| Formula | Case | Method | Remark | Nuclear quadrupole coupling constant C_Q of ¹⁷O [MHz] |
|---|---|---|---|---|
| amorphous InGaZnO4 cooled from the melt at 3 K/ps | O atom (bonded to 3 Ga and 1 Zn at 1.93 to 2.29 Å), sample 4, generated by quenching, no defect introduced | LAK on r2SCAN geometries | such values missed their lab check; a learned potential made the glass; the sign means little, as η is near 1 | -2.67 |